Computed values

DFT (r2SCAN) predicts that AlGePd4 (Pmc21, orthorhombic) has a magnitude of e²qQ/h at the Ge site of 28.0 MHz and a highest Ge NQR frequency of 4.67 MHz.

r2SCAN+rVV10 predicts that Br8K3MgRb3 (R-3m, rhombohedral) has a magnitude of e²qQ/h at the K site of 1.85 MHz, a highest K NQR frequency of 1.02 MHz, an electric field gradient V_zz at Mg of -0.05 ×10²¹ V/m², a η of the EFG at Mg of 0.00, a magnitude of e²qQ/h at the Mg site of 0.242 MHz and a highest Mg NQR frequency of 0.072 MHz.